Calculated properties

1. CoMgSb$_{2}$ (Pnma): r2SCAN+rVV10 maximum local moment m$_{max}$ 0.55 μ_B, magnetic polarization J 0.06 T, modulus of the electron spin polarization P(E$_{F}$) 25 %, energy of the lowest non-ferromagnetic order relative to the ferromagnetic state 9 meV per magnetic atom
2. Cs$_{4}$GeSi$_{3}$ (P-43n): DFT-HSE06 theoretical bandgap 2.1 eV
3. TiW3Si2 (P6122): DFT-r2SCAN E$_{form}$ -0.3 eV per atom
4. Pd$_{2}$VGe$_{3}$ (Pnma), spin polarization neglected: DFT-r2SCAN mass per unit volume 8.52 g/cm3, E$_{coh}$ per atom 4.39 eV per atom, density of states at the Fermi level 0.253 per eV per atom
5. SnZnCuCrVMg (Cm): DFT-r2SCAN (remark: the magnetic order is undecided) maximum local moment m$_{max}$ 3.68 μ_B, magnetic polarization J 0.08 T, modulus of the electron spin polarization P(E$_{F}$) 4 %
6. TbH3 (Pm-3n): DFT-r2SCAN mass per unit volume 7.52 g/cm3, energy relative to the most stable decomposition products 45 meV atom⁻¹; vs expt.: TbH3 (hexagonal, P-3c1): density 6.81 g/cm³
7. Fe$_{3}$Mo$_{4}$Si$_{5}$(100) surface (Amm2): DFT-r2SCAN γ$_{surf}$ 1.9 J m-2
8. Zn$_{3}$RhAs$_{3}$ (Cmc2$_{1}$), spin polarization neglected: r2SCAN+rVV10 V/N 18 Å³ per atom
9. Cs12Pb12B12Se37 (P1): r2SCAN+rVV10 V/N 32 Å³ per atom
10. Ni$_{6}$Mg$_{2}$Si$_{5}$ (Pm-3): DFT-r2SCAN V/N 12 Å³ per atom
11. Al$_{19}$Co$_{6}$ (C2/m): DFT-r2SCAN E$_{form}$ -0.3 eV per atom
12. Cd3InCr8AsSe3S12 (Pm): DFT-HSE06 theoretical lowest direct bandgap 1.40 eV
13. Ni$_{4}$Co$_{2}$B (P4/mbm): DFT-r2SCAN (remark: the magnetic order is undecided) magnetic moment 0.0 Bohr magnetons per atom
14. CmPS3 (P21/m): r2SCAN+rVV10 mass per unit volume 6.11 g/cm3, energy relative to the most stable decomposition products 54 meV atom⁻¹, E$_{coh}$ per atom 4.65 eV per atom
15. Sc$_{2}$Ag$_{3}$AcO$_{6}$ (P6$_{3}$/mcm): DFT-r2SCAN theoretical bandgap 2.6 eV
16. Ga$_{2}$PtSiS$_{6}$ (P-1): PET-MAD, harmonic, on a structure that the potential relaxed and DFT didn't MLIP-predicted lowest ω$_{opt}$(Γ) (< 0 if imaginary) 17 cm⁻¹, ω$_{max}$(Γ) (MLIP, no LO-TO splitting) 606 cm⁻¹, lowest vibrational wavenumber among modes that double the unit cell (machine-learned force field, negative when imaginary) 7 cm⁻¹, MLIP minimum phonon frequency ω$_{min}$ (negative if imaginary, otherwise 0) 0 cm⁻¹, upper limit of the phonon spectrum predicted by an ML potential 606 cm⁻¹, average phonon frequency from a machine-learning interatomic potential 248 cm⁻¹
17. GaSbSe (Pm): DFT-r2SCAN V/N 29 Å³ per atom
18. wadeite-type TiK2Si3O9: DFT-HSE06 theoretical bandgap 5.2 eV
19. Bi8IrO15 (No. 8): DFT-r2SCAN mass per unit volume 9.22 g/cm3, E$_{coh}$ per atom 4.00 eV per atom, density of states at the Fermi level 0.136 per eV per atom
20. Fe4Ga2O9 (P-3c1): DFT-r2SCAN K$_{0}$ 219 GPa
21. Pd$_{2}$Nb$_{4}$Ca (I4/mmm): DFT-r2SCAN E$_{form}$ -0.3 eV per atom
22. TiHf$_{2}$N$_{4}$ (Cmc2$_{1}$): DFT-r2SCAN V/N 11 Å³ per atom
23. TiScMnO$_{5}$ (P2$_{1}$/m): r2SCAN+U (remark: the magnetic order is undecided) maximum local moment m$_{max}$ 3.30 μ_B, magnetic polarization J 0.48 T, energy of the lowest non-ferromagnetic order relative to the ferromagnetic state 0.0 meV per magnetic atom
24. Ti4Al2N (P-3m1), (01-12) surface: DFT-r2SCAN γ$_{surf}$ 1.8 J m-2
25. BaYCuFeO5 (P4/nmm): r2SCAN+U V/N 13 Å³ per atom
26. ZnCoBaAs$_{2}$ (I-4m2): DFT-r2SCAN mass per unit volume 6.15 g/cm3, energy relative to the most stable decomposition products 83 meV atom⁻¹, E$_{coh}$ per atom 3.45 eV per atom, density of states at the Fermi level 0.06 per eV per atom
27. Si3P4 (Pnma): r2SCAN+rVV10 theoretical bandgap 1.0 eV
28. Mn2MoO6 (P312): r2SCAN+U V/N 11 Å³ per atom
29. W5Si3-type Cr$_{5}$Si$_{3}$(110) surface: DFT-r2SCAN vacuum work function 4.8 eV
30. Be$_{2}$Zn$_{3}$O$_{5}$ (Pna2$_{1}$): DFT-r2SCAN E$_{form}$ -2.1 eV per atom
31. AlFeMn (P4/mmm): DFT-r2SCAN E$_{form}$ -0.1 eV per atom
32. Cu$_{2}$Se (P-1), spin polarization neglected: r2SCAN+rVV10 mass per unit volume 7.05 g/cm3, E$_{coh}$ per atom 3.77 eV per atom; vs expt.: Cu2Se (phase not stated): density 6.84 g/cm³ (294 K), cohesive energy 3.34 eV per atom (heats of formation)